First-principles data

Formula & Space group & Case & Theory & Remark & Result \\
\hline
(10-10) NiWP2 surface & P63/mmc & 11.5 Å thick film & r²SCAN+rVV10 & - & density of states within about 0.2 eV of the Fermi level 0.412 states/eV per atom \\
Mg2Ir2Si & P4/mbm & - & r²SCAN+SOC & - & density of states within about 0.2 eV of the Fermi level 0.450 states/eV per atom \\
(010) Ag5Cu4 surface & Fmm2 & 5.9 Å thick film & SCAN+rVV10 & - & density of states within about 0.2 eV of the Fermi level 0.341 states/eV per atom \\
(110) Mg3HfNi4 surface & P4/mmm & 6.5 Å thick film & DFT (PBEsol) & doubtful & density of states within about 0.2 eV of the Fermi level 0.511 states/eV per atom \\
(010) LaCrOSe2 surface & C2/m & 7.7 Å thick film & DFT (LDA) & - & density of states within about 0.2 eV of the Fermi level 0.157 states/eV per atom; spin polarisation near the Fermi level 99.96 %; largest spin moment on one atom 3.776 μB \\
Nb2WMo & F-43m & - & DFT (PBEsol) & - & density of states within about 0.2 eV of the Fermi level 0.617 states/eV per atom; mean Fermi velocity 7.770 10⁵ m/s \\
(110) Hf5TiRh4 surface & P4/mmm & 9.2 Å thick film & hybrid DFT (HSE06) & - & density of states within about 0.2 eV of the Fermi level 0.485 states/eV per atom \\
Ag9Cu & P4/m & - & DFT (PBEsol) & - & density of states within about 0.2 eV of the Fermi level 0.262 states/eV per atom \\
(001) TiPt2Zn2 surface & C2/m & 8.8 Å thick film & hybrid DFT (HSE06) & - & density of states within about 0.2 eV of the Fermi level 0.313 states/eV per atom \\
(001) MgIn2 surface & C2/c & 13.7 Å thick film & DFT (PBEsol) & - & density of states within about 0.2 eV of the Fermi level 0.416 states/eV per atom \\
(110) V5Mo4Rh surface & P4/mmm & 4.3 Å thick film & DFT (PBEsol) & - & density of states within about 0.2 eV of the Fermi level 1.347 states/eV per atom \\
Zr3TiRh4 & P4/mmm & - & optB88-vdW & - & density of states within about 0.2 eV of the Fermi level 1.106 states/eV per atom \\
(100) Sc2AgGa2 surface & P4/mbm & 6.7 Å thick film & DFT (PBEsol) & - & density of states within about 0.2 eV of the Fermi level 1.056 states/eV per atom \\
V2TiMoO8 & Cmm2 & (010) surface, 9.9 Å film & DFT (r2SCAN) & - & density of states within about 0.2 eV of the Fermi level 0.183 states/eV per atom; spin polarisation near the Fermi level 99.59 %; largest spin moment on one atom 1.431 μB \\
Mg3Sc3CuGe2 & P-62m & - & vdW-DF-C09 & - & density of states within about 0.2 eV of the Fermi level 0.390 states/eV per atom \\
La2Ni3Si2 & - & thin (001)-oriented layer, slab thickness of about 12 Å, indexed in the ordered cell, Ni atoms nearest the surface replaced with Pt & DFT (PBEsol) & - & density of states within about 0.2 eV of the Fermi level 0.638 states/eV per atom \\
LaNiCuSi2 & I-4m2 & - & rev-vdW-DF2 & - & density of states within about 0.2 eV of the Fermi level 0.444 states/eV per atom \\
Cs4CaF5 & I4/m & - & DFT (PBEsol) & - & density of states within about 0.2 eV of the Fermi level 0.154 states/eV per atom; shear modulus (Hill average) 8.18 GPa; Young's modulus (Hill average) 20.78 GPa; elastic constant C11 24.16 GPa; elastic constant C12 8.67 GPa; elastic constant C13 8.05 GPa \\
BaSr2Zn4 & Immm & - & N12 & - & density of states within about 0.2 eV of the Fermi level 0.927 states/eV per atom \\
(101) Pd2AgCu3 surface & P4/mmm & 5.7 Å thick film & DFT (PBEsol) & - & density of states within about 0.2 eV of the Fermi level 0.401 states/eV per atom \\
(10-10) Ti3Nb3GeSi2 surface & P-62m & 17.7 Å thick film & DFT (PBEsol) & - & density of states within about 0.2 eV of the Fermi level 0.725 states/eV per atom \\
Nb6Mo5Ru & Immm & (001) surface, 20.3 Å film & r²SCAN+D3(BJ)-ATM & - & density of states within about 0.2 eV of the Fermi level 0.664 states/eV per atom \\
Mn3Co3Si2 & R3m & (11-20) surface, 5.9 Å film & DFT (PBEsol) & doubtful: the cells may be in different spin or electronic states, so their differences needn't come from the stated change & density of states within about 0.2 eV of the Fermi level 0.762 states/eV per atom; spin polarisation near the Fermi level 25.65 %; largest spin moment on one atom 3.176 μB \\
(100) Ti3Pd7 surface & C2/m & 13.7 Å thick film & hybrid DFT (HSE06) & - & density of states within about 0.2 eV of the Fermi level 0.375 states/eV per atom \\